Computed values

DFT (r2SCAN) gives interstitial Na in ilmenite NaSbO3 (space group R-3) a Na binding energy (one added atom) of 0.05 eV, an insertion voltage for a single Na atom of 0.05 V, a volume occupied by a single inserted Na atom of 20.8 Å^3 and a difference in total cell magnetic moment (with minus without one interstitial Na atom) of 0.00 μ_B.